Calculated properties

MgInAlO4 (space group R3m), +0.5% uniaxial strain along [0001] | WC | theoretical E_gap: 2.51 eV
Sn4GeSi3 (space group Pmm2), biaxially strained by -2.4% in the (010) plane | HSE06 hybrid DFT (remark: doubtful: the step to a band edge, which was taken from another method's bands, may not hold here) | theoretical E_gap: 0.17 eV